Calculations on a (111)-oriented NaCl-type hafnium carbide surface (outermost layer half a plane of Hf, subsurface C) with DFT (r2SCAN) yield a tensile surface stress averaged over directions of -1.0 N/m. Calculations on the (100) surface of LaBi (Fm-3m) (ending in LaBi over LaBi) with r²SCAN+rVV10 yield a tensile surface stress averaged over directions of 0.8 N/m. Calculations on a (101)-oriented Y$_5$Mg$_4$Al surface (#123) (outermost layer YMg, subsurface YMg and YAl) with DFT (r2SCAN) yield a tensile surface stress averaged over directions of 1.3 N/m. Calculations on a (010)-oriented LaNiGa surface (#14) (outermost layer Ni, subsurface LaGa) with DFT (r2SCAN) yield a tensile surface stress averaged over directions of 0.3 N/m. Calculations on the (001) surface of Y3Cu2 (Cmmm) (ending in half a plane of Y over YCu2) with DFT (r2SCAN) yield a tensile surface stress averaged over directions of 1.1 N/m. Calculations on a (100)-oriented TiW$_7$ surface (#229) (outermost layer half a plane of W, subsurface TiW$_3$) with DFT (r2SCAN) yield a tensile surface stress averaged over directions of 2.7 N/m. Calculations on a (001)-oriented Yb$_3$Pd$_2$Ga$_9$ surface (#71) (outermost layer Yb, subsurface 2 Ga) with DFT (r2SCAN) yield a tensile surface stress averaged over directions of 1.0 N/m. With DFT (r2SCAN), we obtain for the (010) surface of PuTcB4 (Pbam) (ending in 2 B over Pu) a tensile surface stress averaged over directions of 0.6 N/m. Calculations on a (100)-oriented tellurium tetrafluoride surface (#19) (outermost layer F, subsurface F (out of TeF), F, Te (out of TeF), F and F) with r²SCAN+rVV10 yield a tensile surface stress averaged over directions of 0.1 N/m. Calculations on a (010)-oriented Ba$_6$Ga$_2$O surface (#14) (outermost layer Ba, subsurface Ba and Ga) with DFT (r2SCAN) yield a tensile surface stress averaged over directions of 0.5 N/m. Calculations on a (100)-oriented Bi$_2$InS$_4$ surface (#55) (outermost layer S, subsurface S and Bi) with DFT (r2SCAN) yield a tensile surface stress averaged over directions of 0.2 N/m. Calculations on a (101)-oriented V$_2$Pd$_3$ surface (#139) (outermost layer half a plane of Pd, subsurface Pd and V) with DFT (r2SCAN) yield a tensile surface stress averaged over directions of 1.2 N/m. With DFT (r2SCAN), we obtain for a (100)-oriented GdNi$_4$P$_2$ surface (#136) (outermost layer half a plane of Gd, subsurface Ni) a tensile surface stress averaged over directions of 1.2 N/m. With DFT (r2SCAN), we obtain for a (10-10)-oriented Mg$_2$Rh$_3$Te surface (#164) (outermost layer half a plane of RhTe, subsurface MgRh) a tensile surface stress averaged over directions of 2.4 N/m. With DFT (r2SCAN), we obtain for a (01-15)-oriented AuGaO$_2$ surface (#166) (outermost layer half a plane of Au, subsurface O) a tensile surface stress averaged over directions of 1.2 N/m. With r²SCAN+U, we obtain for the (100) surface of Na2VO(P2O7) (P21/c) (ending in O (out of NaO) over Na (out of NaO) and OP) a tensile surface stress averaged over directions of 0.5 N/m. With DFT (r2SCAN), we obtain for a (11-20)-oriented LuCo$_3$B$_2$ surface (#191) (outermost layer half a plane of Co, subsurface LuCoB$_2$) a tensile surface stress averaged over directions of -2.6 N/m. With DFT (r2SCAN), we obtain for a (001)-oriented Sr$_2$Ti$_2$O$_5$ surface (#123) (outermost layer half a plane of Sr, subsurface 2 O) a tensile surface stress averaged over directions of 0.3 N/m. Calculations on a (100)-oriented NaCl-type terbium nitride surface (outermost layer TbN, subsurface TbN) with DFT (r2SCAN) (remark: 4f levels left out) yield a tensile surface stress averaged over directions of 2.4 N/m. With DFT (r2SCAN), we obtain for the (001) surface of MgHgZn2S4 (I-42m) (ending in half a plane of Zn over 2 S) a tensile surface stress averaged over directions of -0.4 N/m. Calculations on the (010) surface of La2Cu2O5 (Pbam) (ending in O over La) with DFT (r2SCAN) yield a tensile surface stress averaged over directions of 0.4 N/m. Calculations on the (010) surface of SrCa2Ag (Cmcm) (ending in Sr over 2 Ca) with DFT (r2SCAN) yield a tensile surface stress averaged over directions of 0.1 N/m. With DFT (r2SCAN), we obtain for the (111) surface of DyP (Fm-3m) (ending in half a plane of Dy over P) a tensile surface stress averaged over directions of -0.9 N/m. With DFT (r2SCAN), we obtain for a (001)-oriented ScPtGe surface (#62) (outermost layer Sc, subsurface PtGe) a tensile surface stress averaged over directions of 1.0 N/m. With DFT (r2SCAN), we obtain for a (101)-oriented BaMg$_2$O$_3$ surface (#71) (outermost layer half a plane of Ba, subsurface O) a tensile surface stress averaged over directions of 1.5 N/m. With DFT (r2SCAN), we obtain for a (100)-oriented SrMg$_4$Ge$_2$ surface (#136) (outermost layer half a plane of Sr, subsurface Mg) a tensile surface stress averaged over directions of 0.3 N/m. Calculations on a (201)-oriented YGa$_6$ surface (#125) (outermost layer half a plane of Ga, subsurface half a plane of Ga and Ga) with DFT (r2SCAN) yield a tensile surface stress averaged over directions of 0.9 N/m. Calculations on a (001)-oriented FeSnF$_4$ surface (#2) (outermost layer Sn, subsurface 2 F) with r²SCAN+U yield a tensile surface stress averaged over directions of -0.3 N/m. With DFT (r2SCAN), we obtain for the (100) surface of ErPtAl (Pnma) (ending in Er over Al) a tensile surface stress averaged over directions of 1.4 N/m. Calculations on the (001) surface of V2O(PO4) (I41/amd) (ending in half a plane of V over 2 O) with DFT (r2SCAN) yield a tensile surface stress averaged over directions of -0.4 N/m. With DFT (r2SCAN), we obtain for a (010)-oriented TiW surface (#59) (outermost layer TiW, subsurface TiW) a tensile surface stress averaged over directions of 1.5 N/m. Calculations on the (001) surface of LaNi2In (Pmma) (ending in In over La) with DFT (r2SCAN) yield a tensile surface stress averaged over directions of 0.5 N/m.